compound & functional & remark & total-energy difference, adatom at the base of the step minus adatom on the terrace [eV] \\
\hline
Sb/Ru(0001) (single adatom, B step, triangular microfacet) & RPBE & - & -0.493 \\
Al/Pd(111) (single adatom, B step, triangular microfacet) & RPBE & the adatom is metastable, as it's lower once it enters or rearranges the surface; the slab's magnetism may be an artefact & -0.898 \\
W/Cu(111) (single adatom, B step, triangular microfacet) & r²SCAN+rVV10 & the adatom is metastable, as it's lower once it enters or rearranges the surface; functionals disagree on its spin & -1.126 \\
a single Bi adatom at a close-packed step of Ni(100) & r²SCAN+rVV10 & - & -0.219 \\
one Hf adatom at the A step of Ag(111), the step with a square microfacet & r²SCAN+rVV10 & the adatom is metastable, as it's lower once it enters or rearranges the surface & -1.014 \\
one Co adatom at the A step of Rh(111), the step with a square microfacet & DFT-PBEsol & - & -1.015 \\